Simulation summary

Task: estimate the PBEsol result for Fe₃Zn in Pm-3m.
Answer: phonon contribution to the resistivity at T = 300 K along the best-conducting axis 13.57 μΩ-cm, mean spin polarization of the phonon-limited electrical conductivity 49 %, magnitude of the average transport spin polarization (electron–phonon scattering only) 49 % and maximum current spin polarization in any direction (electron–phonon scattering only) 49 %